r²SCAN run on Ni13Pd2 (P-1) finished: maximum local magnetic moment = 0.84 μB, spontaneous magnetization = 0.69 T, magnitude of the spin polarization at the Fermi level = 76 %, E(lowest non-FM order) − E(FM) = 121 meV per magnetic atom